First-principles data

* clean (111) surface of copper, reaction HfCp(OMe)3 → Hf(C5H5)(OMe)2* + OMe* (HfCp(OMe)3 = (cyclopentadienyl)trimethoxohafnium) at a full inhibitor layer of acetic acid (bound by AcOH → C2H3O2* + ½ H2; 6.7 per nm²), in-plane cell area 1.48 nm², pressure of the gas 10 Pa: transition-state theory on rev-vdW-DF2//r2SCAN+rVV10 (remark: not checked against measurements; an unconfirmed saddle; the inhibitors move aside, over an unknown barrier; with estimated vibrations) lg(r_net / s⁻¹) per site, competing pathways excluded, T = 150 °C -27.2, lg(r_net / s⁻¹) per site, competing pathways excluded, T = 250 °C -22.8, lg(r_net / s⁻¹) per site, competing pathways excluded, T = 350 °C -19.9
* OH-terminated α-cristobalite SiO2(101) (single silanols, 4.9 OH/nm²), reaction Mo(CO)6 → Mo(CO)5* + CO, in-plane cell area 1.63 nm², pressure of the gas 10 Pa: transition-state theory on optB88-vdW//r2SCAN+rVV10 (remark: r2SCAN+rVV10 missed its lab check on sticking probabilities) lg(r_net / s⁻¹) per site, competing pathways excluded, T = 150 °C -8.0, lg(r_net / s⁻¹) per site, competing pathways excluded, T = 250 °C -6.4, lg(r_net / s⁻¹) per site, competing pathways excluded, T = 350 °C -5.3, lg(r_net / s⁻¹) per site, competing pathways excluded, T = 450 °C -4.5
* TiN(111) with a full monolayer of O at the next-layer N lattice sites and 1/3 ML H bonded to O, reaction O-H* + Ru(C6H6)(chd) → O-Ru(C6H6)(chd·H)* (Ru(C6H6)(chd) = (benzene)(1,3-cyclohexadiene)ruthenium), in-plane cell area 0.93 nm², pressure of the gas 10 Pa: transition-state theory on optB88-vdW//r2SCAN+rVV10 (remark: r2SCAN+rVV10 missed its lab check on sticking probabilities; a lower path may exist; the product can fall back, so it assumes a further step that takes 1 s; the saddle may be that of another motion) lg(r_net / s⁻¹) per site, competing pathways excluded, T = 150 °C -7.1, lg(r_net / s⁻¹) per site, competing pathways excluded, T = 250 °C -8.5, lg(r_net / s⁻¹) per site, competing pathways excluded, T = 350 °C -9.5, lg(r_net / s⁻¹) per site, competing pathways excluded, T = 450 °C -10.2
* surface-hydroxylated (-111)-oriented monoclinic HfO2 carrying 2.3 terminally bound and 2.3 bridged OH per nm², reaction O-H* + MoF6 → O-MoF5* + HF (with that O pulled off the surface), in-plane cell area 1.31 nm², pressure of the gas 10 Pa: transition-state theory on ωB97M-V//r2SCAN+rVV10 (remark: r2SCAN+rVV10 missed its lab check on sticking probabilities; a lower path may exist; includes a rearrangement of the surface; the adsorbed and transition states count from slightly different forms of the surface; the adsorbed molecule has a nearly broken bond; with estimated vibrations) lg(r_net / s⁻¹) per site, competing pathways excluded, T = 150 °C 4.2, lg(r_net / s⁻¹) per site, competing pathways excluded, T = 250 °C 4.2, lg(r_net / s⁻¹) per site, competing pathways excluded, T = 350 °C 4.2, lg(r_net / s⁻¹) per site, competing pathways excluded, T = 450 °C 4.1
* Co native oxide surface model: wurtzite CoO(0001), 5.7 OH/nm², all bridging, reaction O-H* + Ru(PhEt)(Et-chd) → O-Ru(PhEt)(Et-chd·H)* (Ru(PhEt)(Et-chd) = (1-ethyl-1,4-cyclohexadiene)(ethylbenzene)ruthenium), in-plane cell area 1.40 nm², pressure of the gas 10 Pa: transition-state theory on optB88-vdW//r2SCAN+rVV10 (remark: r2SCAN+rVV10 missed its lab check on sticking probabilities; a lower path may exist; crowded by its periodic images; the product can fall back, so it assumes a further step that takes 1 s; this method nearly closes the oxide's gap; with estimated vibrations) lg(r_net / s⁻¹) per site, competing pathways excluded, T = 150 °C -5.9, lg(r_net / s⁻¹) per site, competing pathways excluded, T = 250 °C -7.4, lg(r_net / s⁻¹) per site, competing pathways excluded, T = 350 °C -8.4, lg(r_net / s⁻¹) per site, competing pathways excluded, T = 450 °C -9.2
* bare Mo(110), reaction Mo(CO)6 → Mo(CO)5* + CO* at a full inhibitor layer of octylphosphonic acid (bound by OctPO3H2 → PC8H18O3* + ½ H2; 5.9 per nm²), less one molecule per cell,, 1.54 nm² cell, gas at 10 Pa: transition-state theory on rev-vdW-DF2//r2SCAN+rVV10 (remark: not checked against measurements; from a constrained structure, not a true saddle; other bonds change too; the final products' energy is unknown; the inhibitors move aside, over an unknown barrier; the reference layer relaxed to a lower form; the top may be a constrained point on the way into the layer; with estimated vibrations) lg(r_net / s⁻¹) per site, competing pathways excluded, T = 150 °C -51.4, lg(r_net / s⁻¹) per site, competing pathways excluded, T = 250 °C -42.3, lg(r_net / s⁻¹) per site, competing pathways excluded, T = 350 °C -36.1
* bare W(110), reaction [C6H5N]H* + Hf(OiPr)4 → [C6H5N]Hf(OiPr)3* + iPrOH (Hf(OiPr)4 = tetraisopropoxohafnium) at a full inhibitor layer of aniline (bound by aniline → C6H6N* + ½ H2; 2.7 per nm²), 1.48 nm² cell, gas at 10 Pa: transition-state theory on r2SCAN+rVV10 (remark: not checked against measurements; an unconfirmed saddle; the separated products may be too high; with estimated vibrations) lg(r_net / s⁻¹) per site, competing pathways excluded, T = 150 °C -0.2, lg(r_net / s⁻¹) per site, competing pathways excluded, T = 250 °C -1.1, lg(r_net / s⁻¹) per site, competing pathways excluded, T = 350 °C -1.8
* pristine NiSi(010) in the Pnma setting, where b is the smallest lattice parameter, reaction Hf(NEtMe)4 → HfC9H24N3* + C3H8N* (Hf(NEtMe)4 = tetrakis(ethylmethylamido)hafnium), in-plane cell area 2.26 nm², pressure of the gas 10 Pa: transition-state theory on rev-vdW-DF2//r2SCAN+rVV10 (remark: this method missed its lab check on sticking probabilities; the slab has a lower form) lg(r_net / s⁻¹) per site, competing pathways excluded, T = 150 °C 4.1, lg(r_net / s⁻¹) per site, competing pathways excluded, T = 250 °C 4.0, lg(r_net / s⁻¹) per site, competing pathways excluded, T = 350 °C 2.2, lg(r_net / s⁻¹) per site, competing pathways excluded, T = 450 °C -0.9